DFT results

Task: estimate the PBE result for Al$_{6}$Ni$_{5}$Ti$_{4}$Li$_{5}$ (space group R3m).
Answer: mass per unit volume 4.33 g/cm^3, ΔE vs. competing phases 12 meV per atom, E$_{coh}$ per atom 4.13 eV/atom and total DOS at the Fermi energy 0.26 per eV per atom